DFT results

A (1 1 0) slab of Al4CuCoRu2 in P4mm (8.4 Å film) was studied in DFT (r2SCAN) (remark: doubtful), where its work function equals 4.7 eV.